Calculated properties

Crystal	Symmetry	Case	Method	Mean atomic volume [Å^3/atom]
SrLaCu2As2	P-3m1	-	PET-OMat-S (machine-learned potential)	22.2
AlTe	R-3m	under biaxial strain of -0.75% in the (0001) plane	PET-OMat-S+D3(BJ) (machine-learned potential)	30.3